First-principles data

(11-20)-oriented ZrCaP2 surface in R3m, 3.8 Å thick | GGA-PBEsol | electron affinity 3.81 eV
InSbO3 in R-3, nanosheet, 1-layer slab | r²SCAN+D3(BJ) | electron affinity 2.00 eV
(010)-oriented Mg6S5Se surface in C2/m, 16.6 Å thick | SCAN+rVV10 | electron affinity 3.03 eV
ScCuOS in R-3m, (11-20) surface, 9.0 Å film | BEEF-vdW | electron affinity 4.10 eV
MoTaSe3Te in Cm, nanosheet, 2-layer | HSE06+D3(BJ) (remark: doubtful) | electron affinity 5.17 eV
(010)-oriented PdBaCl4 surface in Pbcn, 18.6 Å thick | r²SCAN | electron affinity 4.25 eV
Ca2PbI6 in P-31m, sheet, 1 layer | HSE06+D3 | electron affinity 2.74 eV
HgCdAsBr in Pmma, nanosheet, 2-layer | SG4 | electron affinity 4.27 eV